1. orthorhombic ordered InCl$_{0.25}$I$_{0.75}$ (#65), neutral indium monovacancy (next to 2 Cl and 4 I), 32-site supercell: r2SCAN-L (remark: doubtful: the cell's symmetry or starting geometry may have kept it from a lower structure) theoretical largest E$_{g}$ near the Fermi energy 1.443 eV, theoretical energy of the lowest unoccupied state relative to the highest occupied state 0.000 eV
2. InGa2AlSb4 (P-42m): HSE theoretical largest E$_{g}$ near the Fermi energy 0.769 eV, theoretical energy of the lowest unoccupied state relative to the highest occupied state 0.769 eV
3. orthorhombic ordered Sn$_{0.75}$Ge$_{0.25}$O$_{2}$ (#47), neutral oxygen monovacancy (site 1 of 4), 24-site supercell: HSE theoretical largest E$_{g}$ near the Fermi energy 1.504 eV, theoretical energy of the lowest unoccupied state relative to the highest occupied state 1.504 eV
4. monoclinic Ba$_{2}$LaCu$_{5}$S$_{6}$ (#12): HSE theoretical largest E$_{g}$ near the Fermi energy 1.806 eV, theoretical energy of the lowest unoccupied state relative to the highest occupied state 1.806 eV
5. orthorhombic Ga$_{5}$AlSb$_{6}$ (#25): HSE theoretical largest E$_{g}$ near the Fermi energy 0.937 eV, theoretical energy of the lowest unoccupied state relative to the highest occupied state 0.937 eV
6. orthorhombic TlCdCl$_{3}$ (#74): r²SCAN theoretical largest E$_{g}$ near the Fermi energy 2.890 eV, theoretical energy of the lowest unoccupied state relative to the highest occupied state 2.890 eV
7. triclinic BaCu$_{2}$Sb$_{2}$Se$_{6}$ (#2), arsenic dopant on a selenium site (next to 1 Cu and 2 Sb), 1 in every 18 substituted: HSE theoretical largest E$_{g}$ near the Fermi energy 0.843 eV, theoretical energy of the lowest unoccupied state relative to the highest occupied state 0.000 eV
8. rhombohedral Na$_{2}$LaO$_{6}$I (#148), barium dopant on a lanthanum site, 1 in every 7 substituted: DD-RSH-CAM (remark: doubtful: the k-mesh, or the interpolation on it, may be too coarse) theoretical largest E$_{g}$ near the Fermi energy 5.559 eV
9. monoclinic ordered Ge$_{0.9}$Si$_{0.1}$ (#8), antimony dopant on a germanium site (site 4 of 9), 1 in every 45 substituted: HSE theoretical largest E$_{g}$ near the Fermi energy 0.780 eV, theoretical energy of the lowest unoccupied state relative to the highest occupied state 0.000 eV
10. ZrTeS$_{4}$, selenium dopant on a sulfur site (next to 2 Te and 1 Zr) in a sheet, 1 in every 48 substituted: HSE (remark: doubtful: the cells may differ in a second way, such as a distortion that only some of them made, so their differences needn't come from the stated change) theoretical largest E$_{g}$ near the Fermi energy 1.934 eV, theoretical energy of the lowest unoccupied state relative to the highest occupied state 1.934 eV
11. orthorhombic perovskite KNbO$_{3}$, sulfur dopant on an oxygen site (5-fold site), 4.17% S doping: LDA (remark: doubtful: the cells may differ in a second way, such as a distortion that only some of them made, so their differences needn't come from the stated change) theoretical largest E$_{g}$ near the Fermi energy 1.648 eV, theoretical energy of the lowest unoccupied state relative to the highest occupied state 1.648 eV
12. half-Heusler TiFeTe, neutral tellurium antisite on the iron site, 48-site supercell: HSE theoretical largest E$_{g}$ near the Fermi energy 0.943 eV, theoretical energy of the lowest unoccupied state relative to the highest occupied state 0.943 eV